Calculated properties

[r2SCAN-D4//ωB97X-D3(BJ)] the gas-phase dissociation Zr(NEt2) → Zr + NEt2 (remark: not checked against measurements; a ground state's spin is unsure; an atom's spin-orbit lowering may be too small): bond dissociation energy D_0 = 3.36 eV
[r2SCAN+rVV10] amorphous silicon oxycarbide with 9% C and no H (modelled as Si42C10O64), reaction Si-O + HCl → Si-Cl + H-O of one molecule with one Si-O bond, at one 1.66 Å bond picked as typical, with the attacked Si bonded to 3 O and 1 C, and the leaving O to 2 Si at an angle of 129° to the bond, in the product (remark: the glass is a bond-switching model): Bader charge on the attacked Si atom = 3.08 e, atoms-in-molecules (AIM) net charge of the leaving oxygen = -1.48 e, Bader charge q of the Cl from the incoming molecule = -0.74 e, Bader charge q(H) of the transferred atom = 0.67 e
[scalar-relativistic r2SCAN] isolated Na⁰–Tl⁰ atom pair, energetically lowest electronic state obtained: ε_HOMO(R = 0.6 Å) = -6.90 eV, ε_HOMO(R = 0.7 Å) = -5.60 eV, ε_HOMO(R = 0.8 Å) = -4.94 eV, ε_HOMO(R = 0.9 Å) = -4.40 eV, ε_HOMO(R = 1 Å) = -4.58 eV, ε_HOMO(R = 1.1 Å) = -4.54 eV
[HSE06 on r2SCAN geometries] amorphous multicomponent oxide with In, Ga and Zn cations in a mole ratio of 1:1:2, In atom (bonded to 5 O at 2.08 to 2.21 Å), no defects, quench #2 (remark: such values missed their lab check, which had only other elements; a learned potential made the glass): ¹¹⁵In quadrupole coupling C_Q (eQV_zz/h) = -115 MHz